Computed values

We ran r²SCAN on a Zn atom (with a share of the trapped electrons; neighbours O at 1.90, 2.08 and 2.35 Å; nearest metal Ga at 2.42 Å; 2.07 Å from the defect) at an O vacancy holding one H (charge -1; as H on metal; the missing O was bonded to 1 In, 1 Ga and 2 Zn; nearest metals Ga at 2.0 Å, Zn at 2.1 Å, Zn at 2.1 Å, In at 2.5 Å and Ga at 3.3 Å) in amorphous In-Ga-Zn oxide (In:Ga:Zn = 3:1:2) (remark: a learned potential made the glass; it may ionize in a larger cell; metals trap two of the electrons, and in HSE06 such forms are almost never as stable as charge +1) and found that its change in atomic-sphere s occupancy Δn_s (same atom, with the defect minus without) is 0.11.